DFT results

At the r²SCAN+rVV10 level, a vacuum-separated HfO2 (111) slab containing 4 cation planes and constructed from the non-centrosymmetric orthorhombic structure (space group Pca2_1) (polar axis c, with 1 × (OH⁻ added on the positive face and H⁺ added on the negative face) per 45 Å² cell) (remark: not checked against measurements) shows a mean bond length of OH bound to 2 cations (at the polarization's positive face) of 2.25 Å and a mean Bader charge of OH bound to 2 cations (at the polarization's positive face) of -0.69 e.